{"formula": "trigonal Sc2HfN3", "sg": "P-3m1", "xc": "DFT-LDA", "density of states within about 0.4 eV of the Fermi level [states/eV per atom]": 0.181}
{"formula": "zinc-blende aluminium arsenide", "case": "(110) slab, 12.1 Å film", "xc": "HSE06@PBE", "electron affinity [eV]": 4.04, "expt.": "AlAs (F-43m): electron affinity = 3.5 eV (300 K)"}